DFT results

formula  system  theory  remark  weakest principal silicon-29 hyperfine coupling [MHz]  median-magnitude eigenvalue of A(²⁹Si) [MHz]  largest-magnitude principal value of the ²⁹Si hyperfine tensor [MHz]
elemental silicon  Sn–C defect pair (Sn_Si–C_i), charge +1, spin 1/2, about Cs symmetry, nucleus: Si with 4 Si at 2.31 to 2.36 Å, 3.39 Å from the atom with the most spin, mean of 2 alike  HSE06 hybrid DFT  sensitive to the k-mesh; rough, as it's sensitive to the k-mesh; the isotropic part lacks core polarization  -31.2  -31.8  -48.7